First-principles data

At the r2SCAN+D4 level, LiIn₂AsTe₂ (I-4m2) shows an average electron effective mass of 0.11 mₑ.